Computed values

* In-Ga-Zn oxide (amorphous, 1:3:6 metal atomic ratio), O atom (bonded to 1 Ga and 3 Zn at 1.82 to 2.25 Å), defect-free, quenched sample 2: DFT-r2SCAN (remark: such values missed their lab check; a learned potential made the glass) ¹⁷O C_Q 3.79 MHz, quadrupolar asymmetry parameter ηQ 0.15
* the gas-phase dissociation RuH2F2 → RuHF2 + H: B2GP-PLYP-D3(BJ)//ωB97X-D3(BJ) (remark: not checked against measurements) bond cleavage energy at 0 K 2.35 eV
* β-silicon nitride in #176, Mg-for-Si substitution adjacent to a C-for-Si substitution, charge -2, atom: N with 1 C at 1.32 Å, 1 Si at 1.72 Å and 1 Mg at 2.02 Å, 1.3 Å from the defect: HSE06 ΔSCF on r2SCAN geometries (remark: such values missed their lab check) N 1s BE shift referenced to the same crystallographic site in the pristine host -1.08 eV, N 1s core-level binding energy shift relative to the average over N sites in the perfect crystal -0.98 eV
* an O vacancy with added 2 H near the interface of amorphous HfO2 on amorphous InGaZnO4, 5.7 Å into the amorphous HfO2 from interface 1: DFT-r2SCAN (remark: one site in one model; a lower structure may be missing; not checked against measurements) total detachment energy of 2 H to free atoms at unchanged charge state +2 4.65 eV
* gaseous InMeEt, name: ethyl(methyl)indium: ωB97M-V//ωB97X-D3(BJ) In 5p character of the orbital vacated on vertical ionization 40 %, In 5s character of the orbital vacated on vertical ionization 24 %, C 2p character of the orbital vacated on vertical ionization 22 %, H 1s character of the orbital vacated on vertical ionization 4 %, proportion of the orbital losing an electron on vertical ionization that is not described by the free atoms' occupied shells 7 %, RMS radius of the orbital vacated by vertical ionization 2.0 Å
* In-Ga-Zn oxide (amorphous, 3:1:1 metal atomic ratio), Zn atom (bonded to 5 O; to 4 O without the defect; 3.63 Å from the defect) at an O vacancy (charge 0; the missing O was bonded to 3 In and 1 Ga; nearest metals Ga at 1.6 Å, In at 1.8 Å, In at 2.4 Å, In at 2.7 Å and In at 3.4 Å): DFT-r2SCAN (remark: not checked against measurements; a learned potential made the glass; with the core hole its sign may differ) Zn 1s binding energy shift without final-state effects, relative to the Zn average in the defect-free film -0.34 eV, initial-state zinc 1s core-electron binding energy minus that of the same atom without the defect -0.22 eV
* gas-phase dissociation Mo(EtCp)(CO) → Mo(CO) + EtCp: r2SCAN-D4//ωB97X-D3(BJ) (remark: not checked against measurements) bond cleavage energy at 0 K 3.82 eV
* monoclinic IGZO (InGaZnO4) in #10, P-for-O substitution, with its cations ordered, on the O site with 3 In + 1 Zn neighbours at a mean 2.12 Å, net spin 1 μB at charge +4 and 0 μB at charge +3: DFT-r2SCAN (remark: it has rearranged away from the named sites; one charge is never the lowest (negative U); an unsure charge correction) mass-weighted lattice relaxation ΔQ between the +4 and +3 charge states 7.81 amu^½ Å, peak atomic displacement for the +4/+3 charge-state pair 0.88 Å